Computed values

crystal, system, theory, Hf-C distance (breaking bond) [Å], Hf-C Mayer bond order (breaking bond), Si-O distance (breaking bond) [Å], Si-O Mayer bond order (breaking bond), Hf-O distance (forming bond) [Å], Hf-O Mayer bond order (forming bond)
the transition state of the gas-phase reaction Hf(CH3O)(MeCp)2(CH3) + cyclo[OSiH2OSiH2] → Hf(OSiH2OSiH2(cyclo[C(CH3)CHCHCHCH]))(CH3O)(MeCp)(CH3), singlet path; second reactant: a molecular model of a siloxane ring of two Si; surface modeled: silica, ωB97X-D3(BJ), 2.64, 0.60, 1.86, 0.63, 2.15, 0.47